First-principles data

Q: What does r2SCAN on r2SCAN+rVV10 geometries give for a C atom (bonded to H and 2 C) of intact adsorbed acetylacetone (enol) on pristine TiN(100) (coverage 0.86 per nm²)?
A: The ground-state Bader charge of C is -0.07 e, the Bader charge on core-ionised C, counting the hole's positive charge is -1.27 e and the extra electrons in the adsorbate's Bader volumes with the core hole relative to the ground state (overestimate of charge transfer) is 0.60.

Task: estimate the r2SCAN on r2SCAN+rVV10 geometries result for a C atom (in C5HF6O2; bonded to H and 2 C) of reacted hexafluoroacetylacetone (enol) (split into C5HF6O2 (on Hf) and H (on O)) on clean m-HfO₂(1̄11) (coverage 0.76 per nm²) (remark: other products may be lower).
Answer: ground-state Bader charge of C 0.23 e, Bader charge on core-ionised C, counting the hole's positive charge -1.22 e and extra electrons in the adsorbate's Bader volumes with the core hole relative to the ground state (overestimate of charge transfer) 0.17